HSE12s run on Ca₂Rh₃Zn (R-3m), neutral calcium on the zinc site (Ca_Zn), supercell size: 24 atoms finished: near-Fermi-level density of states (DOS, window half-width ≈ 0.4 eV) = 0.398 states/eV per atom
hybrid DFT (HSE06) run on HfTiPd₄Al₂ (P-6m2) finished: near-Fermi-level density of states (DOS, window half-width ≈ 0.4 eV) = 0.453 states/eV per atom
DFT-PBEsol run on YCu₄ (I4/mmm), lutetium-for-yttrium substitution (Lu_Y), 25% Lu doping finished: near-Fermi-level density of states (DOS, window half-width ≈ 0.4 eV) = 0.445 states/eV per atom
DFT-PBEsol run on Cu3AsTe4 (I-42m), Ge substituting for As, 1 in 4 finished: near-Fermi-level density of states (DOS, window half-width ≈ 0.4 eV) = 0.397 states/eV per atom
hybrid DFT (HSE06) run on Nb₂AlSb₃ (P-4m2), neutral helium interstitial (Heᵢ), supercell size: 24 atoms finished: near-Fermi-level density of states (DOS, window half-width ≈ 0.4 eV) = 0.179 states/eV per atom
HISS run on BaIn₃Bi₂ (C2/m) finished: near-Fermi-level density of states (DOS, window half-width ≈ 0.4 eV) = 0.314 states/eV per atom
DFT-PBEsol run on MoP (Pnma) finished: near-Fermi-level density of states (DOS, window half-width ≈ 0.4 eV) = 0.567 states/eV per atom, Hill-averaged shear modulus G_H = 125.5 GPa, Hill-averaged Young's modulus = 316.8 GPa, polycrystalline Poisson's ratio ν (Hill average) = 0.262, longitudinal wave velocity of the polycrystalline aggregate = 7.233 km s⁻¹, transverse wave speed c_T in a polycrystalline solid = 4.106 km s⁻¹
mBEEF run on ScZr₂Zn₃ (P4/mmm), neutral zirconium monovacancy (V_Zr), supercell size: 24 atoms finished: near-Fermi-level density of states (DOS, window half-width ≈ 0.4 eV) = 0.786 states/eV per atom
rVV10 run on CdSn₂S₃ (Imm2), neutral cadmium monovacancy (V_Cd), supercell size: 30 atoms finished: near-Fermi-level density of states (DOS, window half-width ≈ 0.4 eV) = 0.266 states/eV per atom
hybrid DFT (HSE06) run on Ca₂Pt₃PdAl₄ (P-4m2) finished: near-Fermi-level density of states (DOS, window half-width ≈ 0.4 eV) = 0.391 states/eV per atom
r²SCAN+rVV10 run on LaIr₃Ni₂ (P6/mmm) finished: near-Fermi-level density of states (DOS, window half-width ≈ 0.4 eV) = 0.852 states/eV per atom
DFT (r2SCAN) run on NpB2 (P6/mmm), neutral Np vacancy, 24-atom cell finished: near-Fermi-level density of states (DOS, window half-width ≈ 0.4 eV) = 0.712 states/eV per atom, total spin magnetic moment of the cell = 0.065 μB, largest on-site spin moment = 3.250 μB
DFT-PBEsol run on YRuZn₂ (I4/mmm), aluminum-for-zinc substitution (Al_Zn), site fraction 1/16 finished: near-Fermi-level density of states (DOS, window half-width ≈ 0.4 eV) = 0.388 states/eV per atom
HISS run on BaMg₄GeSi₂ (P4/mmm), neutral magnesium on the germanium site (Mg_Ge), supercell size: 32 atoms finished: near-Fermi-level density of states (DOS, window half-width ≈ 0.4 eV) = 0.176 states/eV per atom
r²SCAN+SOC run on SrPt2Cd4 (P42/mnm) finished: near-Fermi-level density of states (DOS, window half-width ≈ 0.4 eV) = 0.355 states/eV per atom
DFT-PBEsol run on ordered PtGe₀.₅Si₀.₅ (P2₁/m), neutral silicon monovacancy (V_Si), supercell size: 32 atoms finished: near-Fermi-level density of states (DOS, window half-width ≈ 0.4 eV) = 0.258 states/eV per atom